Computed values

Calculations on a surface O atom (bonded to 2 Al; 4.9 Å below the adsorbate-free surface's top heavy atom) beside reacted ZrCp(NMe2)3 (turned into C11H24N3Zr (with H from the slab, on O)) on amorphous Al2O3 with 7.2 OH groups/nm² (surface concentration Γ = 0.45 nm⁻²) with HSE06 ΔSCF on r2SCAN+rVV10 geometries (remark: its lab check passed, but had no case like this; one small patch, and a learned potential made the glass; the surface is metastable, as it has a lower form; other products may be lower) yield an O 1s BE (vs. E_vac of the adsorbate-free surface, one-point calibration to experiment) of 534.53 eV and an O 1s core-level shift with respect to the substrate line of -1.46 eV.
With r2SCAN, we obtain for Ge-substituted BP (F-43m, 1.56% Ge occupancy on the B site, 6.7×10²⁰ cm⁻³) (neutral dopants arranged periodically, fixed undoped r2SCAN cell, without spin-orbit interaction) (remark: not checked against measurements) a zone-folding-corrected Fermi velocity ratio vF(doped)/vF(undoped band) of 1, a spectral weight of the unfolded band at the Fermi surface of 88 %, a fraction of the band's weight on germanium at the Fermi surface of 4.1 % and a projection of the pristine host band onto the atom the dopant replaces, at the Fermi surface of 0.6 %.
Calculations on a nearest-neighbor F(O)–N(O) pair in hafnon (HfSiO4) (charge -1, spin 1/2, about Cs symmetry, nucleus: O with 1 Si at 1.66 Å and 2 Hf at 2.14 Å, 2.7 Å from the atom with the most spin) with DD-PBE0 on HSE06 geometries (remark: this charge is never the stable one) yield an isotropic ¹⁷O hyperfine constant A_iso of -82.2 MHz, a ¹⁷O dipolar hyperfine coupling T (A∥ = a_iso + 2T) of -11.1 MHz, a ¹⁷O quadrupole coupling constant of -2.61 MHz and a ∫(ρ↑ − ρ↓) dV over the atom's Voronoi cell of 0.085 electrons.
Calculations on the first transition state in the aqueous cleavage of the Ge-Ge bond of GeH(OH)2-GeH3 (a cluster model of germanium) by HF2⁻ with NH4⁺ (3 further explicit waters, etchant at 1 mol/L, its parts already together, associative path; at this point: Ge-F forms) with ωB97M-V/SMD//B3LYP-D4 yield a Wiberg bond index of the Ge–Ge bond to the leaving group of 0.95, a central Ge atomic charge (IAO) of 1.03 e, an IAO-derived partial atomic charge on the Ge being displaced of 0.28 e and a WBI of the forming Ge–F bond of 0.14.
Calculations on the etch step SF4(g) → F (on 1 Ge) + SF3 (on 1 O) (SF4 breaking its S-F bond) on pristine rutile GeO2(110) (simulation box with 1.07 nm² in-plane area) with r2SCAN+rVV10 (remark: sensitive to the slab's thickness) yield a position of the slab's highest filled level prior to reaction, with the vacuum level set to zero of -8.29 eV, a lowest unoccupied level of the slab relative to the vacuum level before reaction of -6.03 eV and a change in outward dipole moment per cell from the initial surface to the adsorbed products of 0.31 e Å.
With HSE06 ΔSCF on r2SCAN+rVV10 geometries, we obtain for a Si atom (bonded to 2 H and 2 Cl) of intact adsorbed SiH2Cl2 on bare, unpassivated (101) surface of the anatase polymorph of TiO2 (surface concentration Γ = 0.86 nm⁻²) (remark: its lab check passed, but had no case like this; at best metastable, as a reacted form is lower) a Si 2p3/2 BE (vs. E_vac of the adsorbate-free surface, one-point calibration to experiment) of 108.47 eV.
With rev-vdW-DF2, we obtain for an ordered monolayer of the amine C6H7N (R-NH2 → RNH2*, R = phenyl) on (100) face of bare copper (grafting density 5.26 molecules/nm², 2 per simulation cell) (remark: this kind of calculation missed its lab check; not every molecule is bonded to the surface) a monolayer height, measured from the uncoated surface's highest atom to the molecules' highest atom with H omitted of 6.2 Å.
With r2SCAN-D4//ωB97X-D3(BJ), we obtain for B(CH3)(OCH3)2 + CH3OH → B(OCH3)3 + CH4 (gas-phase protonolysis) a heat of reaction ΔH at 298 K of -126.9 kJ mol⁻¹.